Simulation summary

Q: What does HSE06+D3(BJ) give for triclinic C16H4F6P2O2 in P-1?
A: The cell volume per atom is 12.1 Å³/atom.

Task: estimate the PBEsol result for tetragonal intermetallic SrZn3Ga in I4mm (+1.5% (110) biaxial strain).
Answer: theoretical bandgap 0.00 eV